{"compound": "Cr5 Ni1 S8", "space_group": "P2/m", "method": "r²SCAN", "average Ni vibrational frequency ωav [cm-1]": 139, "average Cr vibrational frequency ωav [cm-1]": 221, "average S vibrational frequency ωav [cm-1]": 263}